Calculated properties

Formula	Space group	Case	Theory	Remark	Result
wurtzite GaN	-	nearest-neighbor Cd_Ga–Cd_Ga pair, lowest formation energy configuration for each q	DFT-r2SCAN	the spin is unsure; not checked against measurements	transition level above valence band (+1/0) 0.01 eV; pressure coefficient of the transition level's height above the valence band (+1/0) -1 meV/GPa; pressure coefficient of the transition level's depth below the conduction band (+1/0) 36 meV/GPa
alpha-quartz SiO2	P3_221, No. 154	nearest-neighbor F_O–Mg_Si pair, total magnetic moment 1 μB for q = 0 and 0 μB for q = -1	HISS	this method missed its lab check	transition level above valence band (0/-1) 2.56 eV; transition level below conduction band (0/-1) 6.41 eV